Q: What does r2SCAN+D4 give for ZrSeS [P3m1]?
A: The density is 4.54 g/cm³ and the energy above competing phases is 0 meV/atom.

Q: What does r2SCAN+rVV10 give for Pt5B2 [C2/c]?
A: The density is 18.47 g/cm³, the energy above competing phases is 60 meV/atom, the cohesive energy is 6.36 eV/atom and the states at Fermi level is 0.30 per eV per atom.

Q: What does r2SCAN0 give for Sr4Ca11CdO16 [I4/mmm]?
A: The density is 4.15 g/cm³ and the energy above competing phases is 46 meV/atom.

Task: estimate the DFT-r2SCAN result for ordered Cd0.5Zn0.5Se [P-4m2].
Answer: density 5.44 g/cm³, energy above competing phases 15 meV/atom and cohesive energy 2.69 eV/atom

Q: What does DFT (LDA) give for Pt5Ge [C2/m]?
A: The density is 19.63 g/cm³, the energy above competing phases is 24 meV/atom and the states at Fermi level is 0.74 per eV per atom.

Task: estimate the DFT-r2SCAN result for MnFe64Si63 [Pm-3m] (spin polarization neglected).
Answer: density 6.91 g/cm³, cohesive energy 4.91 eV/atom and states at Fermi level 0.179 per eV per atom

Task: estimate the DFT-r2SCAN result for Zr2CoNi [Fm-3m].
Answer: density 7.58 g/cm³, energy above competing phases 85 meV/atom, cohesive energy 5.49 eV/atom and states at Fermi level 0.79 per eV per atom

Task: estimate the DFT-r2SCAN result for TlSrO2 [Cmmm].
Answer: density 8.02 g/cm³, energy above competing phases 38 meV/atom and cohesive energy 4.24 eV/atom